r²SCAN+rVV10 predicts that the band of the O-H stretch of weakly hydrogen-bonded OH bonded to Si (2 modes per cell) at the reacting site before the step O-SiMe3* + [AlMe2(OiPr)]2 → O-Al2Me3(OiPr)2* + SiMe4 (earlier: SiMe3(NMe2) binds at O-H and loses NMe2 as HNMe2) on Q³ α-cristobalite SiO2(101) surface (4.9 SiOH nm⁻²) (1.6 nm² cell) (remark: such values missed their lab check in r2SCAN+rVV10) has a min. harmonic freq. in the band of 3742 cm-1 and a highest harmonic normal-mode frequency within the band of 3760 cm-1.
r²SCAN+rVV10 gives the band of the rock of CH3 bonded to Si (mixed with the antisymmetric Si-C stretch of CH3 bonded to Si; the 2nd highest in wavenumber of 3 such; 2 modes per cell) at the reacting site after the step N-H* + SiMe3(NMe2) → N-SiMe3* + HNMe2 on 2×1-reconstructed (100) face of silicon with each row consisting of identically oriented NH2–Si–Si–H dimers (1.2 nm² cell) (remark: the product may have lower forms) a min. harmonic freq. in the band of 755 cm-1 and a highest harmonic normal-mode frequency within the band of 759 cm-1.